## Mn at the Σ11 STGB (boundary plane (113), tilt axis [1-10]) in fcc Cu, substitutional solute on the Cu site, 1.18 atoms nm⁻²
PBEsol + Landauer transport results
remark: the same calculation in r2SCAN missed its lab check on pure metals' clean boundaries; what a magnetic solute adds depends strongly on the functional; may not be converged
spin-up channel area-specific resistance: 0.140 fΩ m²
specific resistance, ↓ spin channel only: 0.341 fΩ m²

## Σ17 (410)[001] symmetric tilt grain boundary in CsCl-type RuAl
r2SCAN + Landauer transport results
remark: this method missed its lab check on pure metals' clean boundaries; a lower structure may exist
spin-up channel area-specific resistance: 2.06 fΩ m²
specific resistance, ↓ spin channel only: 2.12 fΩ m²

## Mn_Si substitution at the Σ11 (113)[1-10] STGB in CaF2-type CoSi2, with 2.13 solute atoms per square nanometre
PBEsol + Landauer transport results
remark: the same calculation in r2SCAN missed its lab check on pure metals' clean boundaries; what a magnetic solute adds depends strongly on the functional; may not be converged
spin-up channel area-specific resistance: 2.59 fΩ m²
specific resistance, ↓ spin channel only: 3.31 fΩ m²

## Mn substituting for Al at the Σ5 (310)[001] symmetric tilt grain boundary in CsCl-type NiAl, 3.86 solute atoms per nm²
LDA + Landauer transport results
remark: the same calculation in r2SCAN missed its lab check on pure metals' clean boundaries; what a magnetic solute adds depends strongly on the functional; may not be converged
spin-up channel area-specific resistance: 1.15 fΩ m²
specific resistance, ↓ spin channel only: 1.57 fΩ m²

## Mn at a (11-21)[1-100] STGB in hcp Ru, substitutional solute on the Ru site, 4.77 atoms nm⁻²
r2SCAN + Landauer transport results
remark: this method missed its lab check on pure metals' clean boundaries; the functionals differ widely on the added resistance; what a magnetic solute adds depends strongly on the functional; may not be converged
spin-up channel area-specific resistance: 0.904 fΩ m²
specific resistance, ↓ spin channel only: 1.27 fΩ m²